Within r2SCAN, Fe substituting for Co (site 1 of 2) in Co3C2Se2O10 (C2/m) (1 in 6) is found to have a net spin magnetisation per cell of 19 Bohr magnetons and a max. atomic spin moment ms of 3.532 Bohr magnetons.

Within PBEsol, MoZnN2 (P6_3/mmc, hexagonal) is found to have a compression modulus of 276 GPa.

Bi substituting for Te (site 1 of 6) in HgZn2Te3 (Cm) (1 in 18) was studied in HSE06, where its computed largest energy gap near the Fermi level equals 0.787 eV and its computed HOMO-LUMO energy gap ΔEHL equals 0.000 eV.

Within rMS-RPBEl, Re substituting for Bi (6-fold site) in BiO2 (P-1) (1 in 12) (remark: doubtful: it includes the strain energy of another functional's geometry) is found to have a ΔE_sub of -3.16 eV.